scacchite (MnCl2) (R-3m), sheet, 1 layer by rev-vdW-DF2 (remark: not the ground state) => magnetization M 1.67 μB/atom
FeCo2Pt (C2/m), (010) surface, 5.2 Å film by LDA => magnetization M 1.66 μB/atom
rhombohedral Ni$_{2}$Fe$_{3}$(0001) slab (R$\bar{3}$m, No. 166), thickness t = 8.1 Å by GGA-PBEsol => magnetization M 1.92 μB/atom
orthorhombic NbFeO$_{4}$ (Cmmm, No. 65) by revPBE (remark: not the ground state) => magnetization M 0.83 μB/atom
β-FeB(0 0 1) slab, thickness t = 6.0 Å by GGA-PBEsol => magnetization M 0.89 μB/atom
MnSe, slab model of the (001) surface, with a thickness of about 10 Å by GGA-PBE => magnetization M 2.03 μB/atom
B20 MnSi(0 0 1) slab, thickness t = 9.0 Å by LDA => magnetization M 0.79 μB/atom
rhombohedral CoRh(11$\bar{2}$0) slab (R$\bar{3}$m, No. 166), thickness t = 5.3 Å by AM05 => magnetization M 1.43 μB/atom
cubic Fe$_{3}$Ge(1 1 1) slab (Pm$\bar{3}$m, No. 221), thickness t = 6.3 Å by GGA-PBE => magnetization M 1.69 μB/atom
rhombohedral CoRu(11$\bar{2}$0) slab (R$\bar{3}$m, No. 166), thickness t = 7.7 Å by GGA-PBEsol (remark: not the ground state; doubtful) => magnetization M 0.68 μB/atom
L12 Pt$_{3}$V(1 1 1) slab, thickness t = 6.8 Å by LDA => magnetization M 0.21 μB/atom
monoclinic Cu$_{4}$Co(1 0 0) slab (C2/m, No. 12), thickness t = 3.6 Å by GGA-PBEsol => magnetization M 0.38 μB/atom
Fe2PtNi (Pmmm), (110) surface, 6.4 Å film by GGA-PBEsol => magnetization M 1.69 μB/atom
hexagonal Co$_{3}$Rh (P$\bar{6}$m2, No. 187) by RPBE => magnetization M 1.45 μB/atom
tetragonal VCuOTe(1 0 0) slab (P4/nmm, No. 129), thickness t = 7.2 Å by GGA-PBEsol => magnetization M 0.31 μB/atom
dhcp Co (P63/mmc), (0001) surface, 6.0 Å film by GGA-PBEsol => magnetization M 1.67 μB/atom